Calculated properties

1. gas-phase reaction GaCl2(NEtMe) → GaCl2(NHMe) + C2H4: PBE0-D3(BJ) (remark: not checked against measurements) reaction enthalpy at 298 K 93.2 kJ mol⁻¹, ΔS_rxn at 298 K and 1 bar 163 J/(mol K)
2. the gas-phase ligand exchange AlF3 + BH3 → AlHF2 + BH2F: PBE0-D3(BJ)//ωB97X-D3(BJ) (remark: not checked against measurements) enthalpy of reaction at 298 K 10.7 kJ mol⁻¹
3. the gas-phase reaction AlH2(OiPr) → AlH + iPrOH: r2SCAN-D4//PBE0-D3(BJ) (remark: not checked against measurements) reaction enthalpy at 298 K 274.9 kJ mol⁻¹
4. the gas-phase reaction TaBr4 → TaBr3 + Br: ωB97M-V//PBE0-D3(BJ) (remark: not checked against measurements; a ground state's spin is unsure) reaction enthalpy at 298 K 355.5 kJ mol⁻¹